Calculated properties

| Crystal | System | Method | Remark | Result |
|---|---|---|---|---|
| amorphous In-Ga oxide (In:Ga = 2:1) | O atom (bonded to 3 In and 1 Ga; 3.88 Å from the defect) at an O vacancy (charge +2; the missing O was bonded to 3 In and 1 Ga; nearest metals Ga at 2.1 Å, In at 2.4 Å, In at 2.6 Å, Ga at 3.2 Å and In at 3.3 Å) | r2SCAN meta-GGA | not checked against measurements; a learned potential made the glass; without the cell's charged background, about 0.2 eV higher per unit of positive charge; with the core hole its sign may differ | initial-state O 1s core-level shift (CLS) from the mean O binding energy in the defect-free film -0.20 eV; O 1s BE shift (initial state only, same atom, defective minus pristine) -0.08 eV |
| silicon (Si) | In_{Si}–F_{i}, charge 0, C1 but nearly Cs symmetry, local vibrational mode: the only one, mainly a stretch of Si-F | r2SCAN meta-GGA | - | wave number within the harmonic approximation 765 cm^-1; harmonic vibrational frequency (64-site supercell, single k-point) 745 cm^-1; harmonic vibrational frequency with silicon-30 substituted for silicon-28 at a site 1.65 Å from the defect's fluorine atom 756 cm^-1 |
| CH3CH2CHCH2* dissociation to CH3CHCHCH2* + H* at the (110) surface of molybdenum | - | harmonic transition-state theory on rev-vdW-DF2 | this method missed its lab check on barriers | log10 of the forward rate coefficient in s⁻¹ at 200 °C 11.0; log10 of the forward rate coefficient in s⁻¹ at 300 °C 11.5; log10 of the forward rate coefficient in s⁻¹ at 400 °C 11.9; log10 kb (s⁻¹ per site, unit coverages) at 300 °C 5.5; log10 γ at 300 °C, γ = reaction probability per gas-surface collision 0.0 |
| α-silicon nitride | Zn_{Si}, 6c Wyckoff site, 4 N neighbors at an average of 1.73 Å, chemical potentials referenced to the elemental phases (Δμi = 0) | r2SCAN with HSE06 band edges | not checked against measurements | formation energy for EF in the middle of the band gap 3.32 eV; preferred defect charge q with the electron chemical potential at mid-gap -2 e |